Calculated properties

r2SCAN meta-GGA run on orthorhombic Ti₃O (titanium oxide) (Pmma, No. 51), (211) surface finished: work function = 3.79 eV
r2SCAN meta-GGA run on orthorhombic Mn₂B(130) surface (Fddd, No. 70) finished: work function = 4.81 eV
r2SCAN meta-GGA run on rhombohedral LaY₂B₆ (lanthanum yttrium boride) (R-3m, No. 166), (20-25) surface finished: work function = 2.58 eV
r2SCAN+rVV10 run on rhombohedral TlNb₂S₄ (thallium niobium sulfide) (R-3m, No. 166), (0001) surface finished: work function = 6.10 eV
r2SCAN+rVV10 run on Na2Ba9Sn3O4 (Cmmm), (010) surface finished: work function = 1.76 eV
r2SCAN meta-GGA run on ScZr7Al6 (P-6m2), (11-20) surface finished: work function = 4.14 eV
r2SCAN meta-GGA run on beta-Ta (P42/mnm), (110) surface finished: work function = 4.20 eV [observed: Ta (Im-3m): work function 4.8 eV (single crystal, (110) face, linear temperature fit extrapolated to 0 K, thermionic emission)]
r2SCAN meta-GGA run on rhombohedral Ba₃GeO(10-14) surface (R-3, No. 148) finished: work function = 2.29 eV